At the r2SCAN+rVV10 level, N2O adsorbed on Mo(110), with half a layer of O in threefold hollows (2×1) (coverage 0.89 per nm², intact) (remark: at best metastable, as a reacted form is lower in r2SCAN+rVV10) shows a length of the shortest adsorbate-to-surface N-Mo bond of 2.05 Å, a length of the shortest adsorbate-to-surface O-Mo bond of 2.15 Å, a largest-magnitude change in N-N bond length on adsorption (signed) of 0.206 Å and a largest Δr(N–O) upon adsorption of 0.133 Å.
According to one-shot HSE06 on r2SCAN+rVV10 orbitals and geometries, a polar o-phase (Pca21) Hf$_{0.5}$Zr$_{0.5}$O$_2$ (010) film with 6 layers of metal ions and vacuum on both sides (P ∥ c, alternating Hf/Zr planes, 1 HCl(ads)/27 Å² on each face) (remark: not checked against measurements; sensitive to the arrangement of H; the k-mesh can miss a band edge) has an average bulk-based EA of the two surfaces of 3.22 eV.
At the ωB97M-V//ωB97X-D3(BJ) level, gaseous ZrCpMe2⁻ (anion of: (cyclopentadienyl)dimethylzirconium) (remark: a ground state's spin is unsure) shows a spin multiplicity of the ground state of 1.
According to DFT (LDA), an antiparallel bilayer of MoSe2 in AbA BaB stacking (bottom-up stacking notation, uppercase anions) (remark: not checked against measurements) has an interlayer spacing d (between the facing atomic planes) of 3.046 Å, an interlayer shear mode (SM) frequency for rigid layers of 20.7 cm⁻¹ and a wavenumber of the rigid-layer breathing mode of 32.5 cm⁻¹.
According to r2SCAN ΔSCF on r2SCAN+rVV10 geometries, an As atom (bonded to 3 H, and to Al of the surface) of intact adsorbed AsH3 on clean α-Al$_2$O$_3$(0001) surface (0.73 nm⁻² coverage) (remark: its lab check passed, but had no case like this; its calibration, in a metal, may not carry over) has a BE(As 3d5/2) relative to E$_{vac}$ of the surface prior to adsorption (single-line experimental calibration) of 49.48 eV.
According to harmonic transition-state theory on rev-vdW-DF2, the reaction Al(EtCp)(CH3)2* → Al(CH3)2* + (EtCp)* on Al-terminated RuAl(100) (remark: this method missed its lab check on barriers) has a log10(k$_1$/s⁻¹), forward step, T = 200 °C of 7.7, a log10(k$_1$/s⁻¹), forward step, T = 300 °C of 8.5, a log10(k$_1$/s⁻¹), forward step, T = 400 °C of 9.0, a log10 of the reverse rate constant in s⁻¹ at 300 °C, per site at unit coverages of 9.0 and a log10 of the reactive sticking probability at 300 °C of 0.0.
According to DFT (r2SCAN), As on O's site in beta-Ga2O3 [C2/m] (threefold (two tetrahedral Ga neighbors) O site, charge -1, As relaxed off the site) has a minimum arsenic–gallium separation within the combined coordination environment of As and its starting site of 2.24 Å, an As–Ga bond-stretching force constant (closest Ga atom among the neighbours of As and of its original site) of 14.3 eV/Å², an As–Ga distance for the 2nd to 3rd nearest Ga atoms among the neighbors of As and of its initial site of 2.25 Å and an As–Ga stretching force constant for the 2nd to 3rd nearest Ga atoms among the neighbors of As and of its initial site of 13.3 eV/Å².
At the hybrid DFT (HSE06) level, the C$_{Te}$ defect in t-Te (μ$_i$ = μ$_i$(pure element) for every species) (remark: an unsure finite-size correction; not checked against measurements) shows a defect formation enthalpy with the Fermi energy at midgap of 4.28 eV, a stable charge state q at midgap E$_F$ of -2 e, a formation energy in the 0 charge state with the Fermi level at the valence band maximum of 4.42 eV, a formation energy in the -1 charge state with the Fermi level at the valence band maximum of 4.64 eV and a formation energy in the -2 charge state with the Fermi level at the valence band maximum of 5.00 eV.
According to r2SCAN-D4//ωB97X-D3(BJ), gaseous TaCl3(OtBu) (name: (tert-butoxo)trichlorotantalum) (remark: not checked against measurements) has a vertical IE of 6.90 eV, an adiabatic ionization potential of 6.06 eV, an EA_v of 0.66 eV, an adiabatic electron affinity (EA_a) of 1.35 eV and a vertical detachment energy of the anion of 2.12 eV.
At the ωB97M-V/SMD//B3LYP-D4 with no outer waters level, [Cd(H$_2$O)$_7$]²⁺ + CH$_2$N$_5$⁻ = [Cd(CH$_2$N$_5$)(H$_2$O)$_5$]⁺ + 2 H$_2$O (aqueous) (ligand, in any protonation state: 5-aminotetrazolate) (remark: this method missed its lab check; the method's mean absolute error on like measurements is 8.1 log units) shows a log10 K$_{assoc}$ at T = 25 °C of 5.1 and a standard reaction free energy ΔG° at 25 °C of -29.3 kJ mol⁻¹.
According to scalar-relativistic r2SCAN, the nitrogen–magnesium neutral-atom pair in isolation (lowest electronic state found, unrestricted calculation) has a N↑ − N↓ at 1.3 Å separation of 1 and a N↑ − N↓ at 2 Å separation of 3.
According to scalar-relativistic CCSD(T), the molybdenum–tin neutral-atom pair in isolation (ΔE = E$_{pair}$ − ΣE_atom, lowest electronic state identified) (remark: not checked against measurements; less sure, as one determinant describes the pair poorly) has an E$_{int}$ at R = 1.5 Å of 31.84 eV.
According to optB88-vdW//rev-vdW-DF2, the reaction Ti(N(CH3)2)2NCl* → Ti(N(CH3)2)2Cl* + N* on N/Ti-terminated TiN(100) (remark: this method puts whole depositions too far uphill) has a surface reaction energy ΔE, each adsorbate in its own cell of 2.86 eV.
According to hybrid DFT (HSE06), an O vacancy (charge +1; the missing O was bonded to 1 In, 1 Ga and 1 Zn; nearest metals In at 1.9 Å, Zn at 2.2 Å, Ga at 2.8 Å, Zn at 3.1 Å and Zn at 3.3 Å) in non-crystalline In–Ga–Zn oxide with [In]:[Ga]:[Zn] = 1:1:4 (remark: not checked against measurements; a learned potential made the glass; it may ionize in a larger cell) has an energy relative to the average of the states with one more and one fewer electron (positive means this form is never stable) of 0.34 eV.
According to PBEsol on rescaled r2SCAN geometries, one H atom captured by the N monovacancy in TiAlN$_2$ [I4$_1$/amd, tetragonal] (3 Ti and 3 Al around the hydrogen atom) (remark: not checked against measurements) has an E$_b$ of interstitial H to the vacancy (no ZPE, E$_b$ > 0 for attraction) of 2.45 eV and a H–vacancy binding energy (relative to interstitial H, positive for attraction, with r2SCAN ZPE correction) of 2.57 eV.
At the ωB97M-V//ωB97X-D3(BJ) level, the gas-phase reaction SiCl3(CH2CH2CH3) + Si(OCH3)(OSiH3)3 → SiCl2(OCH3)(CH2CH2CH3) + SiCl(OSiH3)3 (second reactant: a molecular model of a methoxy group; surface modeled: silica) shows a κ$_{Eckart}$ (highest TS, 100 °C) of 1, a κ$_{Eckart}$ (highest TS, 200 °C) of 1, a κ$_{Eckart}$ (highest TS, 300 °C) of 1 and a κ$_{Eckart}$ (highest TS, 400 °C) of 1.